Within r²SCAN, a Zn atom (bonded to 5 O; 2.56 Å from the defect) at an O vacancy with one H 2.1 Å away (charge -1; as H on metal; the missing O was bonded to 1 Ga and 2 Zn; the metals nearest to the vacant site are Ga at 1.5 Å, Zn at 1.6 Å, Zn at 1.9 Å, Ga at 3.3 Å and Zn at 3.4 Å) in amorphous In-Ga-Zn oxide (In:Ga:Zn = 1:1:4) (remark: such values missed their lab check; a learned potential made the glass; it may ionize in a larger cell; metals trap two of the electrons, and in HSE06 such forms are almost never as stable as charge +1) is found to have a quadrupole coupling C_Q of ⁶⁷Zn of 19.5 MHz and a field-gradient asymmetry η of 0.57.